First-principles data

Crystal  Space group  Theory  Result
orthorhombic Sc-Hf-Ni compound ScHfNi2  Amm2, orthorhombic  r2SCAN  elastic constant (C11) 186 GPa; elastic constant (C12) 103 GPa; elastic constant (C13) 120 GPa; elastic constant (C22) 150 GPa; elastic constant (C23) 109 GPa; elastic constant (C33) 187 GPa
orthorhombic scandium tantalum ruthenium boride ScTa2Ru5B2  Cmmm, orthorhombic  r2SCAN  interband ε2 (3 eV) 28; interband ε2 (5 eV) 16
monoclinic rubidium potassium vanadium chloride RbKVCl6  C2, monoclinic  r2SCAN+U+rVV10  effective density of valence states at 300 K 1.3e+20 per cm³; distance to the next valence band of its spin 0.38 eV; distance to the valence top of the other spin 0.48 eV
orthorhombic magnesium ultraphosphate (MgP4O11)  Cmce, orthorhombic  r2SCAN  r2SCAN gap without the coupling 6.12 eV
Cs2HAsO4·2H2O  P21/c  r2SCAN  elastic constant (C11) 34.4 GPa; elastic constant (C12) 18.3 GPa; elastic constant (C13) 22.9 GPa; elastic constant (C22) 46.5 GPa; elastic constant (C23) 25.0 GPa; elastic constant (C33) 36.2 GPa
orthorhombic BaCuScTeS2  Cmcm, orthorhombic  r2SCAN+rVV10  field gradient Vzz (Te) 6.15 ×10²¹ V/m²; field gradient's asymmetry (Te) 0.61; field gradient Vzz (S) 3.18 ×10²¹ V/m²; field gradient's asymmetry (S) 0.76; quadrupole coupling size (S) 5.33 MHz; highest NQR line (S) 2.91 MHz
monoclinic Sc-Mg-Pd compound ScMg2Pd2  C2/m, monoclinic  r2SCAN  elastic constant (C44) 34.5 GPa; elastic constant (C55) 33.9 GPa; elastic constant (C66) 55.8 GPa; elastic constant (C15) 16.0 GPa; elastic constant (C25) -20.9 GPa; elastic constant (C35) -10.1 GPa
orthorhombic ytterbium nickel boride YbNiB4  Pbam, orthorhombic  r2SCAN  states at Fermi level with spin-orbit coupling 0.54 per eV per atom
RbK2SbCl6  R3  r2SCAN+rVV10  mean Bader basin volume (Rb) 27.9 Å³; mean Bader basin volume (K) 21.6 Å³; mean Bader basin volume (Sb) 19.1 Å³; mean Bader basin volume (Cl) 36.7 Å³
tetragonal terbium disulfide (TbS2)  P4/nmm, tetragonal  r2SCAN  states at the Fermi level 0.13 per eV per atom
Ag2GaS3  Imm2  r2SCAN  width of hyperbolic range 0.17 eV; mean interband ε2 from 800 to 2500 nm 11
monoclinic Nb-Ni-In compound Nb4Ni2In5  P2/m, monoclinic  r2SCAN  nearest neighbours (Ni–Ni) 2.48 Å; nearest neighbours (Nb–Ni) 2.61 Å; nearest neighbours (Ni–In) 2.70 Å; nearest neighbours (In–In) 2.90 Å
monoclinic scandium manganese copper carbide Sc4Mn2Cu3C3  C2/c, monoclinic  r2SCAN  plasma frequency 1.84 eV; rms Fermi velocity 2.24 ×10⁵ m/s; resistivity times mean free path 36.7 ×10⁻¹⁶ Ω m²; lowest plasma frequency 1.65 eV; highest plasma frequency 2.07 eV; resistivity times mean free path along best axis 32.7 ×10⁻¹⁶ Ω m²
Nd2Co2SiC  Immm  r2SCAN  states at the Fermi level per eV per atom of its element (Nd 5d) 0.36; states at the Fermi level per eV per atom of its element (Co 3d) 0.41; states at the Fermi level per eV per atom of its element (Si 3p) 0.21; states at the Fermi level per eV per atom of its element (C 2p) 0.18
tetragonal Ca-Ni-Pd-Sn compound Ca2Ni3PdSn4  P-4m2, tetragonal  r2SCAN  states at the Fermi level 0.50 per eV per atom
kesterite CZTSe  -  r2SCAN  field gradient Vzz (Zn) 0.012 ×10²¹ V/m²; field gradient's asymmetry (Zn) 0.00; quadrupole coupling size (Zn) 0.035 MHz; highest NQR line (Zn) 0.010 MHz; field gradient Vzz (Sn) -0.52 ×10²¹ V/m²; field gradient's asymmetry (Sn) 0.00